First-principles data

1. C15 LuRh2 in Fd-3m, #227, point defect Ni_Rh, on 1 of 16 sublattice sites: HSE D(E) averaged from about 0.4 eV below to about 0.4 eV above EF 0.545 states/eV per atom
2. Mn3Co3Ni4 in P4mm: GGA-PBEsol D(E) averaged from about 0.4 eV below to about 0.4 eV above EF 1.419 states/eV per atom, near-EF spin polarization -2.26 %, largest single-site spin moment (m_max) 1.741 μ_B
3. Sn2Si5C6Ge in R3m, B substituting for C (site 4 of 6), 1 in 18: r2SCAN+SOC D(E) averaged from about 0.4 eV below to about 0.4 eV above EF 0.050 states/eV per atom
4. Mg3RhAg2 in P-3m1, #164, point defect V_Rh[0], 48-site supercell: r²SCAN D(E) averaged from about 0.4 eV below to about 0.4 eV above EF 0.315 states/eV per atom